{"compound": "SiO2", "space_group": "Pnma", "method": "PBE", "remark": "doubtful: it includes the strain energy of another functional's geometry", "energy relative to anatase [meV/atom]": -44.88}